Computed values

Calculations on Ru(0001) with 1/4 ML of substitutional Zn in the topmost layer with DFT-PBEsol (remark: the added element's arrangement is assumed) yield a d-band centre of top-layer Ru relative to the Fermi level of -1.44 eV and a d-band centre of top-layer Zn relative to the Fermi level of -6.53 eV.

Calculations on two layers of pseudomorphic Ru on Pt(111) with r2SCAN+rVV10 (remark: the added element's arrangement is assumed) yield a d-band centre of top-layer Ru relative to the Fermi level of -1.55 eV.